Computed values

- RbU(PO4)2 (P-3m1, No. 164): r2SCAN+U shifted to the HSE06 gap long-wavelength index of refraction 1.67, high-frequency dielectric constant 2.80, n(589 nm) 1.71, Δn(λ → ∞) 0.026, birefringence value (Δn) at λ = 589 nm 0.026, Abbe number 24
- SrCr3O(PO4)3 (P2_1/m, No. 11): r2SCAN+U shifted to the HSE06 gap long-wavelength index of refraction 1.78, high-frequency dielectric constant 3.17, n(589 nm) 1.81, Δn(λ → ∞) 0.028, birefringence value (Δn) at λ = 589 nm 0.035, Abbe number 31
- KLi2AcBi2 (P-3m1, No. 164): r2SCAN shifted to the HSE06 gap + spin-orbit coupling long-wavelength index of refraction 3.40, high-frequency dielectric constant 11.5, n(589 nm) 3.20, Δn(λ → ∞) 0.064, birefringence value (Δn) at λ = 589 nm 0.014, direct absorption onset at α = 1 μm⁻¹ 1.00 eV
- SrTi(AsO4)2 (C2/m): r2SCAN shifted to the HSE06 gap long-wavelength index of refraction 1.84, high-frequency dielectric constant 3.39, n(589 nm) 1.88, Δn(λ → ∞) 0.050, birefringence value (Δn) at λ = 589 nm 0.055, Abbe number 30
- Mg2Al2S5 (P-3m1): r2SCAN+rVV10 shifted to the HSE06 gap long-wavelength index of refraction 2.19, high-frequency dielectric constant 4.81, n(589 nm) 2.27, Δn(λ → ∞) 0.052, birefringence value (Δn) at λ = 589 nm 0.066, Abbe number 23
- SrYNpO6 (P-31c): r2SCAN shifted to the HSE06 gap + spin-orbit coupling long-wavelength index of refraction 1.98, high-frequency dielectric constant 3.91, n(589 nm) 2.05, Δn(λ → ∞) 0.146, birefringence value (Δn) at λ = 589 nm 0.162, Abbe number 17
- FeWO4 (Cmmm, No. 65): r2SCAN+U shifted to the HSE06 gap long-wavelength index of refraction 2.58, high-frequency dielectric constant 6.68, n(589 nm) 2.82, Δn(λ → ∞) 0.068, birefringence value (Δn) at λ = 589 nm 0.192, direct absorption onset at α = 1 μm⁻¹ 1.34 eV; vs observed: FeWO4 (ferberite, P2/c): refractive index = 2.305 (single listed value for biaxial crystal)
- Li3Rh2IrO6 (C2/m, No. 12): r2SCAN shifted to the HSE06 gap long-wavelength index of refraction 2.41, high-frequency dielectric constant 5.81, n(589 nm) 2.55, Δn(λ → ∞) 0.336, birefringence value (Δn) at λ = 589 nm 0.410, Abbe number 11